First-principles data

According to r2SCAN, a film, in (100) orientation, of RhNi3 (~8 Å thick ({0001} of the parent hexagonal lattice), outermost Ni replaced by Pd) has a work function Φ of 5.18 eV.
According to optB88-vdW, a (110) slab of SnCoGe (F-43m, #216) (d_slab = 18.7 Å) has a work function Φ of 4.47 eV.
According to HSE06+D3(BJ), a nanosheet of NiTe (R3m, #160) (thickness of 3 layers) has a work function Φ of 4.94 eV.
At the r2SCAN level, a (101) slab of NiCu4Al5 (P4/mmm, #123) (d_slab = 5.8 Å) shows a work function Φ of 4.31 eV.
According to LDA, a (010) slab of Rh5Sn (C2/m, #12) (d_slab = 7.8 Å) has a work function Φ of 5.28 eV.
According to PBEsol, the (110) surface of B2 ScPt (Pm-3m) (9.2 Å film) has a work function Φ of 3.69 eV.
According to r2SCAN, a (10-10) slab of Mg2Si (P-62m, #189) (d_slab = 6.1 Å) has a work function Φ of 3.96 eV.
According to PBEsol, a (10-10) slab of YPd2Sn (P63/mmc, #194) (d_slab = 7.8 Å) has a work function Φ of 3.69 eV.
According to HSE12s, a (11-20) slab of Co3Zn (P-6m2, #187) (d_slab = 5.0 Å) (remark: doubtful: the cells may be in different spin or electronic states, so their differences needn't come from the stated change) has a work function Φ of 4.29 eV.
At the r2SCAN level, a film, in (10-11) orientation, of Zn4Al (roughly 10 Å in thickness, a {733} face of the cubic parent, outermost zinc substituted with cadmium) shows a work function Φ of 4.27 eV.
According to PBEsol, a (100) slab of Ta3Al2 (P4/mbm, #127) (d_slab = 13.8 Å) has a work function Φ of 4.40 eV.
At the PBEsol+SOC level, a (100) slab of YbMn2Ge2 (I4/mmm, #139) (d_slab = 3.9 Å) shows a work function Φ of 4.15 eV.